Simulation summary

HfNI on MoSSe by r2SCAN+rVV10 with HSE06 band edges → electron barrier from MoSSe into HfNI -0.227 eV
monolayer antimonene stacked on monolayer PbI<sub>2</sub> by r2SCAN+rVV10 with HSE06 band edges → electron barrier from PbI<sub>2</sub> into antimonene 0.837 eV
monolayer GeI<sub>2</sub> stacked on monolayer In2Se3-tet by r2SCAN+rVV10 with HSE06 band edges → electron barrier from In<sub>2</sub>Se<sub>3</sub>-tet into GeI<sub>2</sub> 0.385 eV
In2Se3-tet on HfNCl by r2SCAN+rVV10 with HSE06 band edges → electron barrier from HfNCl into In<sub>2</sub>Se<sub>3</sub>-tet 0.117 eV
monolayer WSeS stacked on monolayer ZrSe<sub>2</sub> by r2SCAN+rVV10 with HSE06 band edges → electron barrier from ZrSe<sub>2</sub> into WSeS 0.894 eV
monolayer MgCl<sub>2</sub> stacked on monolayer MoSi<sub>2</sub>N<sub>4</sub> by r2SCAN+rVV10 with HSE06 band edges → electron barrier from MoSi<sub>2</sub>N<sub>4</sub> into MgCl<sub>2</sub> 1.79 eV
monolayer SrFI stacked on monolayer MoSSe by r2SCAN+rVV10 with HSE06 band edges → electron barrier from MoSSe into SrFI 1.84 eV
monolayer HfSe<sub>2</sub> stacked on monolayer HfS<sub>3</sub> by r2SCAN+rVV10 with HSE06 band edges → electron barrier from HfS<sub>3</sub> into HfSe<sub>2</sub> -0.121 eV
monolayer SnSe<sub>2</sub> stacked on monolayer PtS<sub>2</sub> by r2SCAN+rVV10 with HSE06 band edges → electron barrier from PtS<sub>2</sub> into SnSe<sub>2</sub> -0.819 eV
monolayer MoTe<sub>2</sub> stacked on monolayer InSe by r2SCAN+rVV10 with HSE06 band edges → electron barrier from InSe into MoTe<sub>2</sub> 0.290 eV
monolayer SiH stacked on monolayer MoSi<sub>2</sub>N<sub>4</sub> by r2SCAN+rVV10 with HSE06 band edges → electron barrier from MoSi<sub>2</sub>N<sub>4</sub> into SiH 0.911 eV
monolayer LaOCl stacked on monolayer GaTe by r2SCAN+rVV10 with HSE06 band edges → electron barrier from GaTe into LaOCl 1.34 eV
monolayer Mg(OH)<sub>2</sub> stacked on monolayer WSi<sub>2</sub>N<sub>4</sub> by r2SCAN+rVV10 with HSE06 band edges → electron barrier from WSi<sub>2</sub>N<sub>4</sub> into Mg(OH)<sub>2</sub> 2.03 eV
monolayer CdPSe<sub>3</sub> stacked on monolayer PtSSe by r2SCAN+rVV10 with HSE06 band edges → electron barrier from PtSSe into CdPSe<sub>3</sub> -0.0147 eV
monolayer InOCl stacked on monolayer PtO<sub>2</sub> by r2SCAN+rVV10 with HSE06 band edges → electron barrier from PtO<sub>2</sub> into InOCl 0.351 eV
monolayer ZrNBr stacked on monolayer GaS by r2SCAN+rVV10 with HSE06 band edges → electron barrier from GaS into ZrNBr -0.909 eV